Calculations on the (110) surface of RhCo (P4/mmm) (9.2 Å film) with PBEsol yield an E_vac − E_F of 4.9 eV.
With r2SCAN, we obtain for a film, in (101) orientation, of Al1 Cu4 Sc5 (film thickness ~13 Å, {510}-oriented with respect to the parent cubic axes, Au in place of the outermost Cu) (remark: doubtful) an E_vac − E_F of 3.7 eV.